Calculated properties

* ordered crystalline InGaZnO4, interstitial Mg (Mg_i) diffusion, q=+2: RPA+ on r2SCAN's orbitals (remark: this method missed its lab check) migration barrier along [0 1 0] 0.84 eV
* polar orthorhombic HfO2, interstitial Cu (Cu_i) diffusion, q=+1: CCSD(T) embedded in RPA+ (remark: this method missed its lab check) migration barrier along [0 0 1] 1.15 eV
* α-quartz SiO2, interstitial Ag (Ag_i) diffusion, q=+1: DFT (r2SCAN) migration barrier along [0 0 1] 0.07 eV, upper-bound estimate of the three-dimensional migration energy barrier 0.89 eV
* ZnSe, interstitial Zn (Zn_i) diffusion, ion charge: 2, path: the easiest: r2SCAN on a learned potential's paths migration barrier E_m 0.53 eV